Simulation summary

r2SCAN, from the optical spectrum run on HfTa3C2 [P-3m1] finished: ħω_p (Drude) = 3.06 eV
r2SCAN+rVV10, from the optical spectrum run on rhombohedral Ti5CN4 [R-3m] finished: ħω_p (Drude) = 6.53 eV